compound  case  theory  remark  energy change of the surface reaction, each species adsorbed on its own [eV]
surface reaction MoOCl4_ads → MoOCl3_ads + Cl_ads on Mo(110) with 8.0 × 10¹⁴ cm⁻² of preadsorbed Cl  in-plane cell area 1.12 nm²  optB88-vdW//rev-vdW-DF2  this method puts whole depositions too far uphill; the layer rearranges into a higher form than its reference, and a lower one may exist; an adsorbed state may be short-lived  -0.18